DFT results

Task: estimate the GGA-PBEsol result for the point defect W_Si (site 4 of 8) in 24R-CSi (R3m, #160) (4.17% W substitution).
Answer: net spin moment of the cell 2 μB and largest spin moment on one atom 0.730 μB

Q: What does GGA-PBEsol give for the point defect S_P (next to 3 Al and 1 Ga) in Al2GaPSb2 (P3m1, #156) (substituted fraction x = 1/6) (remark: doubtful)?
A: The net spin moment of the cell is 0.375 μB and the largest spin moment on one atom is 0.032 μB.

Task: estimate the GGA-PBEsol result for a neutral Li vacancy in tavorite LiFeSO4F (P-1) (32-atom cell) (remark: doubtful).
Answer: net spin moment of the cell 0.044 μB and largest spin moment on one atom 3.582 μB

Q: What does GGA-PBEsol give for the point defect Ni_Si (site 1 of 2) in beta-B3Si (substituted fraction x = 1/8) (remark: doubtful: the moment doesn't fit the electron count, so bands are partly filled on this k-mesh)?
A: The net spin moment of the cell is 1.563 μB and the largest spin moment on one atom is 0.557 μB.

Task: estimate the GAM result for the neutral point defect V_Ga (site 2 of 8) in AsGa8P7 (P1, #1) (32 atoms/cell) (remark: doubtful: the moment doesn't fit the electron count, so bands are partly filled on this k-mesh).
Answer: net spin moment of the cell 1.457 μB and largest spin moment on one atom 0.252 μB

Q: What does DFT-LDA give for Ir substituting for In in wurtzite InP (P63mc) (1 in 18) (remark: doubtful)?
A: The net spin moment of the cell is 0.474 μB and the largest spin moment on one atom is 0.169 μB.

Task: estimate the r²SCAN result for the point defect Sb_Se (next to 1 Cu) in CsCuLa2Se4 (Cmcm, #63) (substituted fraction x = 1/16).
Answer: net spin moment of the cell 1 μB and largest spin moment on one atom 0.226 μB

Q: What does r²SCAN+rVV10 give for the point defect Al_Ta in M-O4TaY (C2/c, #15) (substituted fraction x = 1/4)?
A: The net spin moment of the cell is 2 μB and the largest spin moment on one atom is 0.623 μB.